Simulation summary

orthorhombic Al₂InPSb₂ [Imm2] by HSE06 => calculated electronic band gap 1.57 eV
orthorhombic Bi₂HgCaBa(110) [Cmc2₁], 9.4 Å thick film by HISS+SOC => calculated electronic band gap 0.77 eV
orthorhombic GeSSe [Pmm2], 2D sheet, 1-layer by HSE06+D3 => calculated electronic band gap 1.54 eV
Pt [Fm-3m], (311) surface, 5.9 Å film by r²SCAN => calculated electronic band gap 0.00 eV [experiment: bulk Pt (Fm-3m): band gap = 0 eV (a metal, no gap)]
rhombohedral AlAg₆(0001) [R3̄], 11.6 Å thick film by HSE06 => calculated electronic band gap 0.00 eV
rhombohedral Ni₃Ba(112̄0) [R3̄m], 6.1 Å thick film by HSE06 => calculated electronic band gap 0.00 eV
BaMgAuGa2 [Imm2], (100) surface, 6.7 Å film by PBEsol => calculated electronic band gap 0.00 eV
triclinic HgIn₆Te₄(110) [P1̄], 4.0 Å thick film by r2SCAN+SOC => calculated electronic band gap 0.70 eV